DFT results

Calculations on TiS3 in P2_1/m, monoclinic with r²SCAN+D3(BJ) yield a CBM effective mass of 0.87 m₀.
Calculations on CH3F in P2_1/c, monoclinic with rVV10 yield a CBM effective mass of 1.07 m₀.
With TASK, we obtain for AlO in Imm2, orthorhombic ((010) plane strained biaxially by -3%, remaining dimensions unchanged) (remark: doubtful) a CBM effective mass of 0.57 m₀.
Calculations on Hf2CN4 in P-3m1, trigonal ((0001) plane strained biaxially by +3%, remaining dimensions unchanged) with HSE06 yield a CBM effective mass of 0.85 m₀.